formula	system	functional	remark	theoretical band gap [eV]
thortveitite-type indium disilicate	under uniaxial strain of -1% in the [001] direction	DD-PBE0	doubtful: the step to a band edge, which was taken from another method's bands, may not hold here	6.19